First-principles data

| formula | system | theory | remark | Ir 4f7/2 BE (vs. EF, one-point calibration to experiment) [eV] | Ir 4f7/2 chemical shift referenced to the substrate's own Ir 4f7/2 line [eV] |
|---|---|---|---|---|---|
| (2×2)-O_fcc/Ir(111) at θ_O = 0.25 | surface Ir atom (bonded to 9 Ir, and to O of the adsorbate; 1.2 Å below the adsorbate-free surface's top heavy atom) beside intact adsorbed tBuOH, surface coverage 0.98 nm⁻² | RPBE ΔSCF on r2SCAN+rVV10 geometries | its lab check passed, but had no case like this | 60.42 | -0.39 |